HCOOH on O/Mo(110) at an O precoverage of 6.2 atoms/nm², A = 1.12 nm²
functional: optB88-vdW//rev-vdW-DF2
remark: the same calculation in rev-vdW-DF2 missed its lab check on clean surfaces; the layer rearranges into a higher form than its reference, and a lower one may exist
adsorbate binding energy (negative = attractive): -1.19 eV
adsorption energy difference from the bare surface (positive if weaker): 0.54 eV

clean NiAl(110) slab, C atom (bonded to 2 H, C and Al; one of 2 alike) of intact adsorbed AlEt3, adsorbate coverage of 1.08 per nm²
functional: RPBE ΔSCF on r2SCAN+rVV10 geometries
remark: not checked against measurements
core-level C 1s binding-energy shift (relative to C bonded to 2 H, C and Al in gaseous AlEt3, after adding the adsorbate-free surface's work function): -1.74 eV

gaseous CrO2Cl, name: chlorodioxochromium
functional: ωB97X-D3(BJ)
harm. freq. (mode 1/6, ascending): 54 cm-1
harm. freq. (mode 2/6, ascending): 187 cm-1
harm. freq. (mode 3/6, ascending): 339 cm-1
harm. freq. (mode 4/6, ascending): 512 cm-1
harm. freq. (mode 5/6, ascending): 1093 cm-1
harm. freq. (mode 6/6, ascending): 1104 cm-1

underdense amorphous InGaZnO4 of density 5.24 g/cm³, O atom (neighbours Ga at 1.80 Å (which has 3 O), Zn at 1.93 Å (4 O), Zn at 1.95 Å (4 O); 2.88 Å from the defect) at an O vacancy holding two H (charge 0; as two H on metals; the missing O was bonded to 2 Ga and 1 Zn; nearest metals Ga at 1.7 Å, Ga at 1.9 Å, Zn at 3.4 Å, In at 3.9 Å and Ga at 4.1 Å)
functional: HSE06 ΔSCF on r2SCAN geometries
remark: not checked against measurements; a learned potential made the glass
O 1s binding energy relative to the average for oxygen in the defect-free film: -0.35 eV

reaction [Ru(H2O)6]²⁺ + C2H7NO ⇌ [Ru(C2H7NO)(H2O)4]²⁺ + 2 H2O in aqueous solution, ligand, in any protonation state: ethanolamine
functional: PBE0-D3(BJ)/SMD//B3LYP-D4 with no outer waters
remark: the same calculation in ωB97M-V/SMD missed its lab check; the method's mean absolute error on like measurements is 8.8 log units
log10 of the complex formation constant at 25 °C: 13.6

amorphous TiO2 with 4.1 OH/nm², reaction MoCl5 → MoCl4* + Cl* at a full inhibitor layer of butanethiol (bound by BuSH + OH* → C4H9S* + H2O; 2.7 per nm²), less one molecule per cell,, supercell area of 1.46 nm²
functional: r2SCAN+rVV10
remark: not checked against measurements; from a constrained structure, not a true saddle; one patch of a glass that a learned potential made; the top may be a constrained point on the way into the layer
energy of the transition state with respect to the separated reactants: -0.56 eV
increase in TS energy caused by the inhibitor, relative to the uninhibited surface, each at its best site: 0.85 eV

an isolated pair of neutral Ti and Nb atoms, lowest electronic state found, classical scattering by the repulsive part of the potential, Ti striking Nb at rest, by laboratory energy
functional: scalar-relativistic r2SCAN
remark: not checked against measurements
nuclear stopping cross section at 152 eV: 254 eV Å²
nuclear stopping cross section at 455 eV: 488 eV Å²
nuclear stopping cross section at 1515 eV: 896 eV Å²
nuclear stopping cross section at 4546 eV: 1340 eV Å²

zb-Al0.75Sc0.25N:B with B on 4.17% of cation sites, fully relaxed Al34Sc12B2N48 supercell, one special quasi-random structure
functional: HSE06 on r2SCAN+rVV10 geometries
remark: not checked against measurements
VBO vs. wurtzite phase, anion-site alignment: -0.06 eV
lowest unoccupied level relative to that of the wurtzite phase, aligned at the anions: -0.71 eV

bare Ru(0001), RuO4 adsorbed on a full inhibitor layer of benzotriazole (bound by benzotriazole → C6H5N3*; 1.9 per nm²), less one molecule per cell,, 1.57 nm² cell
functional: r2SCAN+rVV10
remark: not checked against measurements
adsorption energy of the intact molecule, negative when bound: -4.45 eV

Si–O scission in SiO2 by F⁻(aq) with NH4⁺(aq) (cluster model: Si(OSiH3)(OH)2-OSiH3), with 3 extra water molecules treated explicitly, 1 mol L⁻¹ preassembled etchant, via an associative pathway
functional: r2SCAN-D4/SMD//B3LYP-D4
remark: this method missed its lab check; the change with temperature is unreliable
base-10 logarithm of the per-bond Eyring rate in s⁻¹ at 80 °C and a pre-associated etchant concentration of 1 mol L⁻¹: 2.5

amorphous SiO2 with 4.1 OH/nm², bis(cyclopentadienyl)ruthenium adsorbed on a full inhibitor layer of trimethoxy(propyl)silane (bound by Si(nPr)(OMe)3 + H* → SiC5H13O2* + CH4O; 2.8 per nm²), less one molecule per cell,, supercell area of 1.45 nm²
functional: ωB97M-V//r2SCAN+rVV10
remark: not checked against measurements; one patch of a glass that a learned potential made; the slab has a lower form
adsorption energy of the intact molecule, negative when bound: -0.81 eV

amorphous ternary oxide containing gallium and zinc in a mole ratio of 2 to 1, O atom (bonded to 2 Ga and 2 Zn; 3.39 Å from the defect) at an O vacancy (charge 0; the missing O was bonded to 3 Ga; nearest metals Ga at 1.6 Å, Ga at 1.7 Å, Ga at 2.4 Å, Ga at 2.8 Å and Zn at 3.1 Å)
functional: r2SCAN
remark: not checked against measurements; a learned potential made the glass; includes a lasting rearrangement of the glass; with the core hole its sign may differ
ΔEB(O 1s, initial state) with respect to the pristine-film O average: -0.20 eV
initial-state O 1s core-level shift (CLS) from the same atom's binding energy in the pristine structure: -0.29 eV

4H-SiC (P63mc, no. 186), Be incorporated on the C sublattice (Be_C), polytype 4H, cubic (k) C site, charge state -2, N_def = 1E20 cm^-3, carrier scattering of phonons omitted
functional: r2SCAN + T-matrix and Boltzmann transport
remark: this method missed its lab check on dopants that give free carriers; the defect's scattering is probably a little low; the change in the bonds probably reaches beyond the atoms calculated
average rate of phonon scattering by defects at 2 THz: 0.14 ns⁻¹
average rate of phonon scattering by defects at 3 THz: 0.69 ns⁻¹
average rate of phonon scattering by defects at 4 THz: 2.3 ns⁻¹
average rate of phonon scattering by defects at 6 THz: 18 ns⁻¹
average rate of phonon scattering by defects at 8 THz: 120 ns⁻¹
average rate of phonon scattering by defects at 12 THz: 110 ns⁻¹

a-In–Ga–Zn–O with cation ratio In:Ga:Zn = 1:4:1, O atom (bonded to 1 In and 2 Ga at 1.86 to 2.09 Å), pristine, quenched model 2
functional: r2SCAN
remark: such values missed their lab check; a learned potential made the glass
C_Q (e²qQ/h) of ¹⁷O: 5.12 MHz
electric field gradient asymmetry parameter: 0.37

the reaction C2H5* → C2H4* + H* on Si-terminated MnP-type RhSi(011) (axes b < a < c)
functional: rev-vdW-DF2
remark: not checked against measurements
reaction energy with each species adsorbed separately: 0.59 eV

hexagonal GaN (P63mc) in which Si substitutes for 2.08% of the Ga (dopant concentration 9.2×10²⁰ cm⁻³), neutral dopants in a periodic supercell, undoped r2SCAN lattice parameters, without SOC
functional: LAK on r2SCAN geometries
remark: not checked against measurements
EF relative to the CB edge (undoped host, rigid bands, equal number of added electrons): 1.134 eV
Fermi-level DOS of the undoped crystal in the rigid-band approximation (RBA) at the same electron density n: 1.7e+21 per eV per cm³

Si (Fd-3m), in shear on (110) along [001], other stresses relaxed
functional: r2SCAN
length of the most stretched Si–Si bond at 35% shear strain: 2.504 Å

monoclinic HfO2, Ir incorporated on the Hf sublattice (Ir_Hf), net magnetization 3 μB (q = +2), 2 μB (q = +1), metastable geometry for q = +1
functional: HSE06
remark: the spin is unsure; such energies were too low in their lab check
vertical emission energy for recombination of a conduction band electron with the defect in charge state +2: 3.97 eV
E_abs for electron photoemission to the conduction band from q = +1 (vertical): 5.59 eV

gas-phase dissociative ionization e⁻ + GaMeBr → GaMe + Br⁺ + 2 e⁻
functional: ωB97M-V//ωB97X-D3(BJ)
remark: not checked against measurements
thermochemical threshold Eth(0 K): 13.96 eV

isolated slab with 2 metal-atom layers built from bulk P42/nmc Hf0.5Zr0.5O2 in the (001) orientation, Miller indices referred to a 3.6 × 3.6 × 5.2 Å cell, alternating Hf and Zr planes, 2 O each replaced by 2 F per surface per 26 Å² cell
functional: one-shot HSE06 on r2SCAN+rVV10 orbitals and geometries
remark: not checked against measurements; the film left that phase as it relaxed, and what it became depends on the search; the bare film was held to its symmetry
formation energy of the F-substituted slab from the clean slab and HF with loss of H2O, per O replaced by 2 F (negative if favourable): -2.028 eV

reaction Ti(CH3CH(CH3)OH)(CH3CH(CH3)O)3(NH2)* → Ti(CH3CH(CH3)O)3(NH2)* + CH3CH(CH3)OH* on N/Ti-terminated TiN(100)
functional: harmonic transition-state theory on r2SCAN+rVV10//rev-vdW-DF2
remark: the same calculation in rev-vdW-DF2 missed its lab check on barriers
decadic logarithm of the forward rate coefficient in s⁻¹ at 200 °C: 5.9
decadic logarithm of the forward rate coefficient in s⁻¹ at 300 °C: 7.3
decadic logarithm of the forward rate coefficient in s⁻¹ at 400 °C: 8.3
log10 of the site-normalized backward rate constant in s⁻¹ at unit coverages, 300 °C: 3.8

*CH2CHCH2 → *CH2CCH2 + *H over Cu(111)
functional: optB88-vdW//rev-vdW-DF2
remark: the same calculation in rev-vdW-DF2 missed its lab check
activation energy (Ea) relative to the adsorbed reactant state: 1.68 eV

rutile (100) TiO2/SnO2 SL, 1 and 1 cation planes in turn, stress-free, space group Cmm2, the ideal rutile cell's axes, single domain at 0 K and fixed strain
functional: LDA
remark: the same calculation in r2SCAN+rVV10 missed its lab check; the cell is polar, so this may be a frozen ferroelectric's response; undoped rutile TiO2 comes out much too soft
isotropic average of the static dielectric tensor: 43.4
static k value (out of plane): 22.1
static εr (E ∥ a): 22.1
zero-frequency dielectric constant for E ∥ b: 22.1
static dielectric constant along c: 86.0

Au grown pseudomorphically on W(100), film thickness of 3 monolayers
functional: r2SCAN+rVV10
remark: the slab's magnetism may be an artefact
surface work function: 5.04 eV
minimum interatomic distance between the first monolayer and substrate W: 2.81 Å
mean Bader charge per first-layer atom: -0.46 e
absolute Hirshfeld spin moment per atom of the top layer: 0.00 μ_B
d-band centre of the outermost atomic layer, referenced to the Fermi energy: -3.36 eV

oxidation of the Si–Si bond in the silicon cluster model SiH2(OH)-SiH(SiH3)2 by HO2⁻ in aqueous solution, 3 additional explicit water molecules, 1 M etchant, stepwise oxidation
functional: ωB97M-V/C-PCM//B3LYP-D4
remark: this method missed its lab check
G_rel of the reactant complex (RC) at 25 °C, with the infinitely separated reactants set to zero: -13.9 kJ mol⁻¹
Gibbs energy of activation Δ‡G for TS1 measured from the isolated reactants (formation of the Si-O bond, 25 °C): 13.5 kJ mol⁻¹
free energy of the adduct intermediate relative to the isolated reactants at 25 °C: -12.6 kJ mol⁻¹
TS2 free energy relative to the sum of the isolated reactants (Si-O forms as Si-Si and O-O break with H transfer, T = 25 °C): -1.8 kJ mol⁻¹
ΔG of the product complex vs. separated reactants (25 °C): -526.8 kJ mol⁻¹

polar orthorhombic (Pca21) ZrO2 with Y on 12.5% of the cation sites, Si on 6.25% of the cation sites and compensating vacancies on 3.12% of the O sites, stress-free, one quasi-random Zr26Y4Si2O62 cell, uniform polarization reversal with oxygen crossing the cation planes, through Pbcm
functional: r2SCAN+rVV10
remark: not checked against measurements
polarization reversal barrier: 171.6 meV per formula unit
energy of the polarization-reversed state with respect to the starting state, for a fixed dopant arrangement: 30.8 meV per formula unit
Ps = ΔP/2 along the c axis: 76.5 μC/cm²

gaseous TiCl3(OtBu), name: (tert-butoxo)trichlorotitanium
functional: ωB97X-D3(BJ)
vibrational zero-point energy: 3.567 eV

F_S in free-standing monolayer 2H-MoS2
functional: HSE06
remark: such sites, shapes and spins missed their lab check
total spin magnetisation (q = +1): 0.0 μ_B
distance from F to the nearest Mo atom, charge state q = +1: 2.19 Å
QB(F) at q = +1: -0.72 e
total spin magnetisation (q = 0): 1 μ_B
distance from F to the nearest Mo atom, charge state q = 0: 2.13 Å
QB(F) at q = 0: -0.73 e

I_Te in free-standing monolayer 2H-MoTe2
functional: rev-vdW-DF2
remark: a lower bound, as the guest's own compounds aren't counted; not checked against measurements
ΔHf(q = 0), Mo-rich, I referenced to its elemental solid: 0.95 eV
ΔHf(q = 0), Te-rich, I referenced to its elemental solid: 1.21 eV

rock salt MgO, Zr incorporated on the Mg sublattice (Zr_Mg), defects of charge +2 at 1×10²⁰ cm⁻³, 300 K, single-mode relaxation time approximation, no scattering by free electrons or holes
functional: PBEsol (partly with r2SCAN force constants) + T-matrix and Boltzmann transport
remark: the same calculation in r2SCAN missed its lab check on dopants that give free carriers; the defect's scattering is probably a little low
phonon frequency at 50% cumulative lattice thermal conductivity: 6.0 THz
cutoff phonon mean free path for 50% accumulation of κ_lat: 25 nm

gas-phase dissociative electron attachment e⁻ + SnCl2(NMe2) → SnCl(NMe2) + Cl⁻
functional: PBE0-D3(BJ)//ωB97X-D3(BJ)
remark: not checked against measurements
thermochemical threshold Eth(0 K): -1.22 eV

the reaction CH3CH2CHC* → CH3CHCHC* + H* on Ru/Si-terminated CsCl-type RuSi(110)
functional: harmonic transition-state theory on optB88-vdW//rev-vdW-DF2
remark: the same calculation in rev-vdW-DF2 missed its lab check on barriers
decadic logarithm of the forward rate coefficient in s⁻¹ at 200 °C: -1.3
decadic logarithm of the forward rate coefficient in s⁻¹ at 300 °C: 1.1
decadic logarithm of the forward rate coefficient in s⁻¹ at 400 °C: 2.8
log10 of the site-normalized backward rate constant in s⁻¹ at unit coverages, 300 °C: 3.3